compound & space group & theory & result \\
\hline
Hg$_{3}$Ni$_{2}$Te$_{2}$F$_{6}$ & P$\bar{3}$m1, no. 164 & r²SCAN & site magnetic moment (max.) 1.70 μB; volume magnetization μ$_{0M}$ 0.19 T; energy of the lowest non-ferromagnetic order relative to the ferromagnetic state 0.0 meV per magnetic atom \\
K$_{2}$SrOs$_{2}$O$_{7}$ & I4/mmm, no. 139 & r²SCAN & site magnetic moment (max.) 1.03 μB; volume magnetization μ$_{0M}$ 0.00 T; energy of the lowest non-ferromagnetic order relative to the ferromagnetic state -206 meV per magnetic atom \\
BaPbHgF$_{6}$ & P$\bar{6}$, no. 174 & r²SCAN, harmonic & lowest optical phonon frequency ω$_{opt}$(Γ) in r2SCAN (< 0 if imaginary) 18 1/cm; highest q = 0 phonon frequency from the analytic part of the r2SCAN dynamical matrix 378 1/cm; lowest wavenumber of the cell-doubling phonons calculated with r2SCAN (negative if imaginary) 11 1/cm; wavenumber of the largest imaginary mode at the r²SCAN level (written as negative, 0 if absent) 0 1/cm; highest frequency in the r²SCAN phonon dispersion 383 1/cm; average phonon frequency (r2SCAN) 170 1/cm \\
NaMgFeF$_{6}$ & P$\bar{3}$1c, no. 163 & r²SCAN+U & ρ 3.49 g/cm3; E$_{hull}$ (compound itself excluded from the hull) 29 meV per atom \\
Tl2AgGaF6 & R-3m & HSE06 & calculated minimum direct band gap 4.97 eV \\
Y$_{3}$RuI$_{3}$ & P2$_{1}$/m, no. 11 & r²SCAN+rVV10 & enthalpy of formation -1.1 eV atom⁻¹ \\
Fr2CoO3 & Cmcm & r²SCAN+U & total magnetic moment per atom 0.0 μB per atom \\
CeMn2Co3P3 & Cmcm & PBE & ρ 7.33 g/cm3; E$_{hull}$ (compound itself excluded from the hull) 54 meV per atom; cohesive energy (E$_{coh}$) 4.93 eV atom⁻¹; total density of states (TDOS) at E$_{F}$ 0.70 per eV per atom \\
NaB$_{3}$O$_{5}$ & P2$_{1}$, no. 4 & a learned potential, quasi-harmonic to first order, on a structure that the potential relaxed and DFT didn't & average linear thermal expansion coefficient at 300 K (machine-learning potential) 9.8 ppm/°C; MLIP-predicted mean CLTE, 300 K to 1000 K 11.5 ppm/°C; thermodynamic Grüneisen parameter at 300 K computed with a machine-learned interatomic potential 0.79; (∂P/∂T)_V at 300 K from a machine-learned interatomic potential 1.79 MPa/K \\
BaLa$_{2}$Ti$_{2}$O$_{7}$ & I4/mmm, no. 139 & r²SCAN & ρ 6.37 g/cm3; E$_{hull}$ (compound itself excluded from the hull) 11 meV per atom; cohesive energy (E$_{coh}$) 6.70 eV atom⁻¹; total density of states (TDOS) at E$_{F}$ 0.26 per eV per atom \\
RhPd$_{8}$As & C2/m, no. 12 & PBE & cell volume per atom 15 Å3/atom \\
PrZn3As3 & P63/mmc & PBE & ρ 5.85 g/cm3; E$_{hull}$ (compound itself excluded from the hull) -8 meV per atom; total density of states (TDOS) at E$_{F}$ 0.03 per eV per atom \\